Computed values

- sodium lead bromide (Na2PbBr4) (space group Cmmm): DFT-r2SCAN density 4.301 g/cm³, mean distance to the nearest neighbour 3.022 Å, lattice constant a 8.414 Å, lattice constant b 12.16 Å, lattice constant c 4.323 Å, mean distance from the Br site to its first shell of neighbours 3.026 Å
- Ag2MgSiTe4 (space group I-42m), -1% (100) biaxial strain: SG4 energy relative to the unstrained cell 0.726 meV/atom, mean in-plane stress, positive in tension -0.379 GPa